First-principles data

We ran MS-PBEl on VRh2Ga (space group #225) and found that its DOS near E_F (about ±0.2 eV) is 1.166 states/eV per atom, its average v_F is 1.687 10⁵ m/s, its spin polarization around the Fermi energy is 83.29 % and its maximum spin magnetic moment on a single atom is 1.346 μ_B.
When Y6TeO12 (space group #148) is calculated with SevenNet-l3i5 (machine-learned potential) (remark: without LO-TO splitting), the highest-frequency Γ mode without LO–TO splitting is 652 cm^-1.
We ran DFT (r2SCAN) on CuPt-ordered InAlP2 (biaxial ε_∥ = -2%, (0001) plane) and found that its lowest Γ-point phonon frequency excluding acoustic modes (imaginary reported as negative) is 80.34 cm^-1, its average lattice thermal conductivity at 300 K is 44.55 W m-1 K-1, its κ_L (⊥ c, 300 K) is 49.15 W m-1 K-1, its lattice contribution to the c-axis thermal conductivity at 300 K is 35.37 W m-1 K-1 and its orientation-averaged phonon thermal conductivity at 300 K for isotopically pure material is 44.75 W m-1 K-1.
When PdTeSe (space group #14) (+0.8% uniaxial deformation along [010]) is calculated with r2SCAN+rVV10, the lowest Γ-point phonon frequency excluding acoustic modes (imaginary reported as negative) is 43.77 cm^-1.
When Co2SbAsS2 (space group #4) (+3% uniaxial deformation along [001]) is calculated with HISS, the theoretical bandgap energy is 1.79 eV.
We ran rev-vdW-DF2 on CaIn2PbBr6 (space group R3) and found that its electron effective mass m* is 1.11 m₀.
When SnHfSi2O8 (space group #12) is calculated with DFT (r2SCAN) (remark: without LO-TO splitting), the highest-frequency Γ mode without LO–TO splitting is 873 cm^-1.
We ran TPSS on TiHfCu2Ge4 (space group P4mm) (on the lattice of TiTaCu2Ge4) and found that its DOS near E_F (about ±0.2 eV) is 0.426 states/eV per atom.
When Co3PdMn4 (space group Im-3m) is calculated with DFT (PBEsol) (remark: without LO-TO splitting), the highest-frequency Γ mode without LO–TO splitting is 324 cm^-1.
When Mg2Cd2S3Te (space group #65) is calculated with hybrid DFT (HSE06), the average volume per atom is 21.2 A^3/atom.
When LaHBrI (space group #160) (lattice parameters set to LaFBrI values) is calculated with rVV10 (remark: without LO-TO splitting), the highest-frequency Γ mode without LO–TO splitting is 842 cm^-1.
When BaSr2SiO5 (space group #69) is calculated with rigid-ion Morse (force field), the Debye temperature from elastic constants is 346.9 K.